DFT results

orthorhombic Ba2AlSnSe5 (space group Cmc2_1)
functional: r2SCAN+rVV10
mean Bader charge on barium atoms: 1.45 e
mean Bader charge on aluminum atoms: 2.19 e
mean Bader charge on tin atoms: 1.12 e
mean Bader charge on selenium atoms: -1.24 e

monoclinic Fe3Se4S2 (space group Pm)
functional: r²SCAN
first-neighbor distance r(Fe–S): 2.23 Å
first-neighbor distance r(Fe–Se): 2.32 Å